Calculated properties

With PBE, we obtain for B1 NbC (-0.8% (001) biaxial strain) an electronic DOS in a window of about ±0.2 eV centered on the Fermi energy of 0.355 states/eV per atom and a ⟨v_F⟩ of 8.283 10⁵ m/s.

Calculations on WNbS₄ (No. 187) with PBE+D3(BJ) yield an electronic DOS in a window of about ±0.2 eV centered on the Fermi energy of 0.421 states/eV per atom.

Calculations on Al₂GaPAs₂ (No. 71) (pressure: 2 GPa) with PBE yield an electronic DOS in a window of about ±0.2 eV centered on the Fermi energy of 0.382 states/eV per atom.

With PBE, we obtain for TiSi (No. 65) (-3% (001) biaxial strain) an electronic DOS in a window of about ±0.2 eV centered on the Fermi energy of 0.533 states/eV per atom, a strain energy of 16.87 meV atom⁻¹ and a mean in-plane stress (negative in compression) of -6.495 GPa.

With rev-vdW-DF2, we obtain for LiZnSb (P4/nmm) (+1% biaxial strain in the (100) plane) (remark: doubtful) an electronic DOS in a window of about ±0.2 eV centered on the Fermi energy of 0.082 states/eV per atom.

With SCAN, we obtain for TaRu₂N₃ (No. 164) (pressure: 9 GPa) (remark: doubtful) an electronic DOS in a window of about ±0.2 eV centered on the Fermi energy of 0.176 states/eV per atom.

Calculations on MgYAuCd (F-43m) with PW91 yield an electronic DOS in a window of about ±0.2 eV centered on the Fermi energy of 0.514 states/eV per atom and a ⟨v_F⟩ of 6.386 10⁵ m/s.

Calculations on Sr₂Pd₂In (No. 15) (+4.5% (100) biaxial strain) with r2SCAN yield an electronic DOS in a window of about ±0.2 eV centered on the Fermi energy of 0.430 states/eV per atom, a strain energy of 24.70 meV atom⁻¹ and a mean in-plane stress (negative in compression) of 3.278 GPa.